Simulation summary

N_3≡Ge configuration, Ge substituting for the dangling-bond Ga, near the interface of SiO2 on the polar GaN faces, at a depth of 0.6 Å in GaN, measured from interface 1 between its Ga face (0001) and SiO2 / HSE (remark: one site in one model; this method missed its lab check) / isotropic Ge-73 hyperfine coupling constant of the atom with the largest spin density, charge state +1: -436.1 MHz
interstitial H near the interface of GeO2 on Ge(001), 0.1 Å into the Ge from interface 2, bonded to 1 O at charge +1, bonded to 1 O at charge -1 / HSE (remark: one site in one model; the H stays a proton, with its electrons on the stack's own atoms; this method missed its lab check) / isotropic Ge-73 hyperfine coupling constant of the atom with the largest spin density, charge state 0: -179.5 MHz